Computed values

We ran r2SCAN+U on CaCoGe₂O₆ (C2/c) (at a temperature of 600 K) and found that its lattice thermal conductivity (a) is 2.7 W/(m K), its lattice thermal conductivity (b) is 2.3 W/(m K) and its lattice thermal conductivity (c) is 3.5 W/(m K).
When La3ScO6 (R-3) (at 300 K) is calculated with r2SCAN, the lattice thermal conductivity (a) is 5.6 W/(m K), the lattice thermal conductivity (b) is 5.6 W/(m K) and the lattice thermal conductivity (c) is 4.9 W/(m K).
We ran r2SCAN on TaPd (P4/nmm) (at 600 K) (remark: metallic, and in good metals electrons carry most of the heat; by r2SCAN, their part is 50 W/(m K) at 300 K; the lattice part leaves out scattering by electrons, so may be too high) and found that its lattice thermal conductivity (a) is 8.4 W/(m K), its lattice thermal conductivity (b) is 8.4 W/(m K) and its lattice thermal conductivity (c) is 6.1 W/(m K).
When BaY₂Si₃O₁₀ (P2₁/m) (at a temperature of 600 K) is calculated with r2SCAN, the lattice thermal conductivity is 1.9 W/(m K), the isotopically pure lattice thermal conductivity is 1.9 W/(m K), the lattice thermal conductivity in 100 nm grains is 1.6 W/(m K), the lattice thermal diffusivity is 0.69 mm²/s, the isochoric heat capacity is 2.70 MJ/(m³ K) and the heat capacity weighted anharmonic linewidth percent of frequency is 3.8.
When AgMn3O8 (C2/m) (at 600 K) is calculated with r2SCAN+U, the lattice thermal conductivity (a) is 2.3 W/(m K), the lattice thermal conductivity (b) is 2.7 W/(m K) and the lattice thermal conductivity (c) is 1.7 W/(m K).
When Mg₄V₂O₉ (P-3c1) (at a temperature of 600 K) is calculated with r2SCAN, the lattice thermal conductivity (a) is 2.7 W/(m K), the lattice thermal conductivity (b) is 2.7 W/(m K) and the lattice thermal conductivity (c) is 2.9 W/(m K).
When Ta₂S (Pbcm) (at a temperature of 600 K) is calculated with r2SCAN (remark: metallic, and in good metals electrons carry most of the heat; the lattice part leaves out scattering by electrons, so may be too high), the lattice thermal conductivity (a) is 4.0 W/(m K), the lattice thermal conductivity (b) is 5.8 W/(m K) and the lattice thermal conductivity (c) is 2.1 W/(m K).
When Tb(SeO₃)Cl (Pnma) (at a temperature of 300 K) is calculated with r2SCAN, the lattice thermal conductivity (a) is 1.1 W/(m K), the lattice thermal conductivity (b) is 3.3 W/(m K) and the lattice thermal conductivity (c) is 1.8 W/(m K).
When In2SnSiP4 (Fmm2) (at 300 K) is calculated with r2SCAN (remark: metallic, and in good metals electrons carry most of the heat; the lattice part leaves out scattering by electrons, so may be too high), the lattice thermal conductivity (a) is 9.1 W/(m K), the lattice thermal conductivity (b) is 8.7 W/(m K) and the lattice thermal conductivity (c) is 6.9 W/(m K).
We ran r2SCAN on B20 RuGe (P2₁3) (at a temperature of 300 K) and found that its lattice thermal conductivity is 9.0 W/(m K), its isotopically pure lattice thermal conductivity is 9.3 W/(m K), its lattice thermal conductivity in 100 nm grains is 5.9 W/(m K), its lattice thermal diffusivity is 3.3 mm²/s, its isochoric heat capacity is 2.68 MJ/(m³ K) and its heat capacity weighted anharmonic linewidth percent of frequency is 0.71.
We ran r2SCAN on ZrTeO₅ (C2/c) (at a temperature of 600 K) and found that its lattice thermal conductivity is 7.1 W/(m K), its isotopically pure lattice thermal conductivity is 7.2 W/(m K), its lattice thermal conductivity in 100 nm grains is 5.7 W/(m K), its lattice thermal diffusivity is 2.4 mm²/s, its isochoric heat capacity is 2.98 MJ/(m³ K) and its heat capacity weighted anharmonic linewidth percent of frequency is 3.4.
We ran r2SCAN on Gd2TiO5 (P21/c) (at 300 K) and found that its lattice thermal conductivity is 2.9 W/(m K), its isotopically pure lattice thermal conductivity is 2.9 W/(m K), its lattice thermal conductivity in 100 nm grains is 2.1 W/(m K), its lattice thermal diffusivity is 1.3 mm²/s, its isochoric heat capacity is 2.27 MJ/(m³ K) and its heat capacity weighted anharmonic linewidth percent of frequency is 2.7.
When AgInW2O8 (C2/c) (at 300 K) is calculated with r2SCAN, the lattice thermal conductivity is 3.8 W/(m K), the isotopically pure lattice thermal conductivity is 3.8 W/(m K), the lattice thermal conductivity in 100 nm grains is 2.8 W/(m K), the lattice thermal diffusivity is 1.5 mm²/s, the isochoric heat capacity is 2.51 MJ/(m³ K) and the heat capacity weighted anharmonic linewidth percent of frequency is 2.0.
When CaMg(TeO₃)₂ (C2/c) (at a temperature of 300 K) is calculated with r2SCAN, the lattice thermal conductivity is 1.4 W/(m K), the isotopically pure lattice thermal conductivity is 1.4 W/(m K), the lattice thermal conductivity in 100 nm grains is 1.3 W/(m K), the lattice thermal diffusivity is 0.72 mm²/s, the isochoric heat capacity is 1.96 MJ/(m³ K) and the heat capacity weighted anharmonic linewidth percent of frequency is 4.1.
We ran r2SCAN on Ir₃Si₄ (Pnma) (at a temperature of 600 K) (remark: metallic, and in good metals electrons carry most of the heat; the lattice part leaves out scattering by electrons, so may be too high) and found that its lattice thermal conductivity is 4.1 W/(m K), its isotopically pure lattice thermal conductivity is 4.1 W/(m K), its lattice thermal conductivity in 100 nm grains is 3.1 W/(m K), its lattice thermal diffusivity is 1.5 mm²/s, its isochoric heat capacity is 2.75 MJ/(m³ K) and its heat capacity weighted anharmonic linewidth percent of frequency is 2.3.
When usovite (Ba₂CaMgAl₂F₁₄) (at a temperature of 600 K) is calculated with r2SCAN, the lattice thermal conductivity is 1.1 W/(m K), the isotopically pure lattice thermal conductivity is 1.1 W/(m K), the lattice thermal conductivity in 100 nm grains is 1.1 W/(m K), the lattice thermal diffusivity is 0.36 mm²/s, the isochoric heat capacity is 3.05 MJ/(m³ K) and the heat capacity weighted anharmonic linewidth percent of frequency is 7.2.
We ran r2SCAN+U on GaCrO₃ (C2/c) (at a temperature of 300 K) and found that its lattice thermal conductivity is 29 W/(m K), its isotopically pure lattice thermal conductivity is 30 W/(m K), its lattice thermal conductivity in 100 nm grains is 12 W/(m K), its lattice thermal diffusivity is 10 mm²/s, its isochoric heat capacity is 2.81 MJ/(m³ K) and its heat capacity weighted anharmonic linewidth percent of frequency is 0.56.
When PtGeSeS₂ (C2/m) (at a temperature of 300 K) is calculated with r2SCAN+rVV10, the lattice thermal conductivity is 16 W/(m K), the isotopically pure lattice thermal conductivity is 17 W/(m K), the lattice thermal conductivity in 100 nm grains is 8.5 W/(m K), the lattice thermal diffusivity is 9.9 mm²/s, the isochoric heat capacity is 1.65 MJ/(m³ K) and the heat capacity weighted anharmonic linewidth percent of frequency is 0.59.
We ran r2SCAN+rVV10 on RbNaS (P4/nmm) (at 300 K) and found that its lattice thermal conductivity (a) is 2.2 W/(m K), its lattice thermal conductivity (b) is 2.2 W/(m K) and its lattice thermal conductivity (c) is 1.6 W/(m K).
When Sr₂Ni(BO₃)₂ (C2/m) (at a temperature of 300 K) is calculated with r2SCAN+U, the lattice thermal conductivity is 3.9 W/(m K), the isotopically pure lattice thermal conductivity is 4.0 W/(m K), the lattice thermal conductivity in 100 nm grains is 3.1 W/(m K), the lattice thermal diffusivity is 1.5 mm²/s, the isochoric heat capacity is 2.53 MJ/(m³ K) and the heat capacity weighted anharmonic linewidth percent of frequency is 2.3.
When Zn₂NI (Pnma) (at a temperature of 300 K) is calculated with r2SCAN, the lattice thermal conductivity is 1.6 W/(m K), the isotopically pure lattice thermal conductivity is 1.8 W/(m K), the lattice thermal conductivity in 100 nm grains is 1.5 W/(m K), the lattice thermal diffusivity is 0.92 mm²/s, the isochoric heat capacity is 1.78 MJ/(m³ K) and the heat capacity weighted anharmonic linewidth percent of frequency is 5.2.
We ran r2SCAN on CaBi₂HfO₆ (R3) (at a temperature of 300 K) and found that its lattice thermal conductivity (a) is 1.9 W/(m K), its lattice thermal conductivity (b) is 1.9 W/(m K) and its lattice thermal conductivity (c) is 1.9 W/(m K).
When In3PS3 (Pmn21) (at 600 K) is calculated with r2SCAN+rVV10, the lattice thermal conductivity (a) is 2.3 W/(m K), the lattice thermal conductivity (b) is 0.76 W/(m K) and the lattice thermal conductivity (c) is 0.97 W/(m K).
When AgAlTeSe (I2₁2₁2₁) (at a temperature of 300 K) is calculated with r2SCAN+rVV10, the lattice thermal conductivity (a) is 0.70 W/(m K), the lattice thermal conductivity (b) is 0.67 W/(m K) and the lattice thermal conductivity (c) is 0.57 W/(m K).